According to DFT-r2SCAN, Y4AgGe2Si3 (R-3m) has a theoretical density of 5.20 g/cm3, a decomposition energy ΔE$_d$ (compound minus competing phases) of 51 meV per atom, a crystal binding energy relative to isolated atoms of 4.86 eV per atom and a DOS at E$_F$ of 0.33 per eV per atom.